Computed values

Formula	Symmetry	Theory	Density [g/cm³]	Energy above competing phases [meV/atom]	Cohesive energy [eV/atom]	States at Fermi level [per eV per atom]
Cu2CdSnTe2Se2	Fmm2	r2SCAN+rVV10	5.95	32	3.26	0.01